{"compound": "RhSi", "space_group": "Pnma", "system": "I migration by the interstitial mechanism, at rest I takes a site of Si and pushes that atom out, at the highest saddle for diffusion in three dimensions, I next to 3 Rh and 3 Si, host Rh/Si displaced off the lattice sites", "method": "DFT-r2SCAN", "ħω_min of the three I normal modes (frozen host) [meV]": 17, "second-lowest of the three local vibrational mode energies of I (host atoms fixed) [meV]": 18, "energy of the highest of the three local vibrational modes of I in a frozen host lattice [meV]": 29}